Calculated properties

| Crystal | Symmetry | System | Method | Remark | Result |
|---|---|---|---|---|---|
| NdSeF | #129 | neutral Nd vacancy defect (v_Nd), 24-atom cell | PBEsol | - | average displacement of first-nearest-neighbor atoms away from the defect site 0.253 angstrom; max. displacement of host atoms 0.256 angstrom |
| MgRh₃In₂(10-10) | #164 | 15.5 Å film | HSE03 | - | workfunction 4.3 eV |
| MgY₃O | #166 | substitutional Ca impurity at the Mg site (Ca_Mg), 1 in 7 | r²SCAN+SOC | doubtful: it includes the strain energy of another functional's geometry | substitution energy E_sub 1.9 eV |
| Y6GaAs2Se3 | C2/m | neutral Ga interstitial, 36-atom cell, from the pure elements | PET-OMat-S (machine-learned potential) | - | formation energy 1.7 eV |
| AcLaTl2Te2Se2 | P2/m | - | HSE06 | - | formation energy from the elements -1.4 eV atom⁻¹ |
| SrRhGa6 | P4/mmm | neutral Rh interstitial, 32-atom cell, from the pure elements | LDA | doubtful: it includes the strain energy of another functional's geometry | formation energy -0.7 eV |
| zinc-blende gallium nitride | - | substitutional Cl impurity at the N site (Cl_N), 1 in 16 | PBEsol | doubtful | substitution energy E_sub 4.1 eV |
| Cu₂InAlTe₄ | #82 | substitutional Hg impurity at the In site (Hg_In), 1 in 5 | LDA | doubtful: it includes the strain energy of another functional's geometry | substitution energy E_sub 0.5 eV |